Simulation summary

Q: What does r²SCAN+rVV10 give for a surface W atom (bonded to 10 W, and to C and Ru of the adsorbate; 0.1 Å above the adsorbate-free surface's top heavy atom; one of 2 alike) beside intact adsorbed (2,4-dimethylpentadienyl)(ethylcyclopentadienyl)ruthenium on clean W(110) (at a coverage of 0.88/nm²) (remark: partly dissociated, with a bond stretched by over 18%)?
A: The smallest bonded W–W distance is 2.71 Å, the largest bonded W–W distance is 3.26 Å, the d(W–C_ads) is 2.44 Å and the d(W–Ru_ads) is 2.78 Å.